Simulation summary

[PET-MAD-S 1.6 (machine-learned potential)] B₅N₄P (space group #160), ε_biax = -4.5% in the (0001) plane, all other strains zero: strain-induced change in total energy = 67.08 meV/atom, mean in-plane normal stress in the tension-positive convention = -37.95 GPa
[MACE-MPA-0 (machine-learned potential)] Zr₁₀AlPb₆Sn (space group #162), uniaxially strained by +1.5% along [112̄0]: strain-induced change in total energy = 2.528 meV/atom, uniaxial stress (tension positive) = 2.317 GPa
[MACE-MPA-0 (machine-learned potential)] KNaVF₆ (space group #216), +1% (001) biaxial strain: strain-induced change in total energy = 0.596 meV/atom, mean in-plane normal stress in the tension-positive convention = 0.549 GPa
[DFT-LDA] GaAlNP (space group Pmm2), +1% uniaxial strain along [100] (remark: doubtful: it includes the strain energy of another functional's geometry): strain-induced change in total energy = 3.781 meV/atom
[PET-OMAD-S (machine-learned potential)] AgYO₂ (space group #194), ε_biax = -1.5% in the (112̄0) plane, all other strains zero: strain-induced change in total energy = 7.155 meV/atom, mean in-plane normal stress in the tension-positive convention = -4.870 GPa
[PET-OMAD-S (machine-learned potential)] Cd₂HgS₃ (space group #156), ε_biax = +2% in the (0001) plane, all other strains zero: strain-induced change in total energy = 8.149 meV/atom, mean in-plane normal stress in the tension-positive convention = 2.503 GPa
[r²SCAN] In₅GaSb₆ (space group #12), +2.4% shear deformation between [010] and [001]: strain-induced change in total energy = 0.683 meV/atom, stress in shear = 0.307 GPa
[PET-OMAD-S+D3(BJ) (machine-learned potential)] WMoSe₄ (space group #59), uniaxially strained by -3% along [001]: strain-induced change in total energy = 10.37 meV/atom, uniaxial stress (tension positive) = -5.961 GPa
[SevenNet-0 (machine-learned potential)] RuVO₄ (space group #65), -1% (001) biaxial strain (remark: doubtful: it relaxed to a cell whose proportions differ from the given one's by over 8%): strain-induced change in total energy = 1.414 meV/atom, mean in-plane normal stress in the tension-positive convention = -2.181 GPa
[GGA-PBE] B1 BaTe, uniaxially strained by +2.4% along [001]: strain-induced change in total energy = 4.599 meV/atom, uniaxial stress (tension positive) = 1.321 GPa
[PET-MAD-S 1.6 (machine-learned potential)] Ag₄CuAl₅ (space group #187), -2.25% [0001] uniaxial strain, lateral dimensions fixed: strain-induced change in total energy = 4.293 meV/atom, uniaxial stress (tension positive) = -3.882 GPa
[GGA-PBEsol] Ti₆VSiC₄ (space group #187), +3% (101̄0) biaxial strain (remark: doubtful): strain-induced change in total energy = 22.87 meV/atom